First-principles data

Q: What does r²SCAN give for chalcostibite CuSbS$_2$ ((001) biaxial strain, ε = -1.5%)?
A: The longest Cu–X distance (X = first-shell neighbor) is 2.295 angstrom and the ε$_{zz}$ (z normal to the (001) plane) is 1.327 %.

Task: estimate the r²SCAN result for CuSi$_2$P$_3$ [Imm2] (pressure: 12 GPa).
Answer: longest Cu–X distance (X = first-shell neighbor) 2.185 angstrom and ΔV/V -8.813 %

Task: estimate the r²SCAN result for Ba$_2$Cu$_2$Cd$_2$S$_5$ [C2/m] (ε_[001] = -2%, uniaxial).
Answer: longest Cu–X distance (X = first-shell neighbor) 2.286 angstrom and mean strain normal to the load axis 0.456 %

Q: What does r²SCAN give for Cu$_3$Ni$_3$Sn$_2$ [Fmmm]?
A: The longest Cu–X distance (X = first-shell neighbor) is 2.687 angstrom.

Task: estimate the r²SCAN result for ε1-Cu$_3$Ge [Pmmn].
Answer: longest Cu–X distance (X = first-shell neighbor) 2.665 angstrom

Q: What does HSE06 give for CuGeF$_6$ [P$\bar{1}$] ((001) biaxial strain, ε = -1%)?
A: The longest Cu–X distance (X = first-shell neighbor) is 1.937 angstrom.